Calculated properties

r2SCAN run on cubic barium stannate, Sc incorporated on the Ba sublattice (Sc_Ba), with 25% scandium finished: length of lattice vector a = 4.121 Å, per-atom volume change ΔV/V0 = -0.768 %
r2SCAN run on Al2Ni2Y [I4/mmm, #139], neutral Al self-interstitial (Al_i), 30-site supercell, all Δμ = 0 relative to the elemental phases finished: formation enthalpy = 2.1 eV
HSE06 run on In6N2P3Sb [Pm, #6], Ge incorporated on the P sublattice (Ge_P) (site 3 of 3), site fraction 1/6 finished: density of states within about 0.4 eV of the Fermi energy = 0.109 states/eV per atom
r2SCAN run on W3V4 [I4/mmm, #139], neutral vacancy on the vanadium sublattice (v_V) (site 2 of 2), 35-site supercell finished: average outward movement of the atoms coordinating the defect site = -0.071 Å, maximum host-atom displacement = 0.085 Å
HISS run on Al6Ni3Co2Ru [I4mm, #107], neutral vacancy on the Ni sublattice (V_Ni) (site 2 of 3), 24-site supercell finished: density of states within about 0.4 eV of the Fermi energy = 0.183 states/eV per atom, spin polarization near the Fermi level = 6.12 %, total spin moment per cell = 5.218 μB, largest local spin magnetic moment μ_spin = 1.563 μB
TASK run on (0001) Cu2IrMg4 surface [R-3m, #166], thickness t = 21.1 Å finished: WF = 2.9 eV
TM run on Al2ZrSr3O9 [P-3m1, #164], neutral vacancy on the O sublattice (V_O) (next to 1 Al and 1 Zr), 45-site supercell finished: density of states within about 0.4 eV of the Fermi energy = 0.434 states/eV per atom
HSE06 run on ZrSnCl6 [R-3, #148], neutral vacancy on the Sn sublattice (V_Sn), 32-site supercell finished: calculated energy gap between occupied and unoccupied states = 1.411 eV
HISS run on ordered GaTe0.375Se0.625, ultrathin sheet (remark: doubtful) finished: E_vac − E_CBM = 3.6 eV
r2SCAN+rVV10 run on ordered In0.5Al0.5P [Cm, #8] finished: ΔEf = -0.5 eV/atom
HSE06 run on Mg2Si [Pnma], Sb substituting for Si, 1 in 16 finished: density of states within about 0.4 eV of the Fermi energy = 0.126 states/eV per atom
r2SCAN run on tetragonal zircon bismuth vanadate [I41/amd, #141] finished: length of lattice vector a = 7.310 Å, unit-cell edge length c = 6.453 Å; vs experimental value: a = 7.303 Å (dreyerite, zircon type, single crystal, X-ray diffraction)
r2SCAN run on ScMo2Al4 [I4/mmm], neutral C interstitial, 28-atom cell, from the pure elements finished: formation enthalpy = 1.3 eV
r2SCAN run on In2GaSb3 [Imm2], (010) surface, 6.8 Å film finished: surface formation energy = 0.5 J m-2
PBE0-1/3 run on triclinic copper tungstate [P-1, #2], Nb incorporated on the W sublattice (Nb_W), site fraction 1/4 (remark: not the ground state) finished: calculated energy gap between occupied and unoccupied states = 2.788 eV, total spin moment per cell = 3 μB, largest local spin magnetic moment μ_spin = 0.817 μB
r2SCAN run on AuBa2O4 [I4/mmm, #139] finished: density of states within about 0.2 eV of the Fermi energy = 0.077 states/eV per atom
HSE06 run on Cu3ScY2 [P4/mmm, #123] finished: calculated band-gap energy = 0.0 eV
rev-vdW-DF2 run on NiRu2Y3 [P4/mmm, #123], neutral vacancy on the Ru sublattice (V_Ru), 24-site supercell finished: density of states within about 0.4 eV of the Fermi energy = 0.526 states/eV per atom
PBEsol run on TiSiO4 [F-43m], Ga substituting for Si, 1 in 4 finished: ΔE_sub = 5.6 eV
HSE06 run on Zn4Ba4N [I4/mmm, #139], neutral Zn self-interstitial (Zn_i), 36-site supercell, all Δμ = 0 relative to the elemental phases (remark: doubtful: it includes the strain energy of another functional's geometry) finished: formation enthalpy = 0.7 eV
LDA run on Hf2Zr3Se7Te3 [Cm], sheet, 2 layers finished: calculated band-gap energy = 0.0 eV
WC run on (110) Ru3Nb2Ti surface [P4/mmm, #123], thickness t = 10.7 Å (remark: doubtful: it includes the strain energy of another functional's geometry) finished: surface formation energy = 2.5 J m-2
r2SCAN+D3(BJ) run on Bi6Sb6O6AsS11 [Cmm2, #35] finished: length of lattice vector a = 5.494 Å, b = 16.47 Å, unit-cell edge length c = 13.78 Å
r2SCAN run on CdSr2O3 [Imm2, #44], neutral Cd self-interstitial (Cd_i), 30-site supercell, all Δμ = 0 relative to the elemental phases finished: formation enthalpy = 3.4 eV
PET-OMAD-S (machine-learned potential) run on (110) AgPdSr2 surface [P4/mmm, #123], thickness t = 10.6 Å finished: surface formation energy = 0.5 J m-2
r2SCAN run on InRuZr [Cmcm, #63] finished: density of states within about 0.2 eV of the Fermi energy = 0.651 states/eV per atom
LDA run on Rb2ReBr6 [Fm-3m] (remark: not the ground state) finished: largest local spin magnetic moment μ_spin = 2.098 μB
r2SCAN run on cubic titanium trialuminide, Ta incorporated on the Ti sublattice (Ta_Ti), site fraction 1/8 finished: length of lattice vector a = 3.958 Å, ⟨dNN⟩ (dopant site, 12-fold coordination) = 2.810 Å, per-atom volume change ΔV/V0 = 0.145 %
PBEsol run on BaAgI3 [C2/m], (001) surface, 20.3 Å film finished: valence band maximum below the vacuum level = 5.2 eV
PET-OMat-S (machine-learned potential) run on BaSi2 (barium disilicide) [R-3m, #166], Ge incorporated on the Si sublattice (Ge_Si) (site 2 of 2), site fraction 1/16 finished: ΔE_sub = -0.1 eV
r2SCAN run on RbCs2I3Br6 [C2/m, #12] finished: mean Cs–neighbor distance (8 nearest neighbors) = 3.823 Å, mean Rb–neighbor distance (8 nearest neighbors) = 3.755 Å
PBEsol+DMFT run on MnMgTeO6 [P312, #149] (remark: not the ground state) finished: largest screened d-shell local moment in the paramagnetic phase = 2.961 μB, largest instantaneous d-shell magnetic moment = 3.160 μB